DFT results

Task: estimate the LAK on r2SCAN geometries result for an O atom (neighbours Ga at 1.89 Å (which has 4 O), Ga at 2.05 Å (5 O), In at 2.32 Å (5 O), In at 2.35 Å (5 O); 2.8 Å from the defect) at an O vacancy (charge 0; the missing O was bonded to 3 In and 1 Zn; nearest metals Zn at 1.6 Å, In at 1.6 Å, In at 2.3 Å, In at 2.5 Å and Ga at 3.6 Å) in amorphous InGaZnO4 (remark: such values missed their lab check; a learned potential made the glass).
Answer: C_Q(¹⁷O) 2.26 MHz and EFG asymmetry parameter η 0.71

Q: What does HSE06 ΔSCF on r2SCAN+rVV10 geometries give for a C atom (in a molecule with no bond to the surface; bonded to H and 2 C; one of 5 alike) of intact adsorbed aniline on (101)-oriented α-cristobalite SiO2 with surface concentrations of 2.4 × 10¹⁴ OSi(CH3)3/cm² and 2.4 × 10¹⁴ OH/cm² (θ = 0.61 nm⁻²) (remark: not checked against measurements; one of several forms of this termination)?
A: The core-level C 1s binding-energy shift (relative to C bonded to H and 2 C in gaseous aniline, 1.39 and 1.40 Å from its heavy neighbours) is -0.75 eV.